{"formula": "CuAu-ordered Ga2PAs", "case": "Hg on the Ga site, 12.5% Hg doping", "xc": "r2SCAN meta-GGA", "lattice constant a [Å]": 3.959, "c lattice constant [Å]": 5.617, "⟨dNN⟩ (dopant site, 4-fold coordination) [Å]": 2.521, "atomic volume change ΔΩ/Ω0 [%]": 2.566}